{"compound": "indium(III) phosphide", "system": "Cd(In)-H(i) complex, q = 0, C3v", "method": "r2SCAN meta-GGA", "d(H–P) at the defect (64-atom host supercell, 1 k-point) [Å]": 1.413, "net μ_spin [μ_B]": 0}